With rev-vdW-DF2, we obtain for Ti2TaSb (P42/mmc) a DOS within ~0.4 eV of E_F of 1.292 states/eV per atom. Calculations on a neutral In_Ir center (9-fold site) in tetragonal Ir5In2Sn5 (I4mm) (36-atom host supercell) with DFT-PBEsol yield a DOS within ~0.4 eV of E_F of 0.387 states/eV per atom.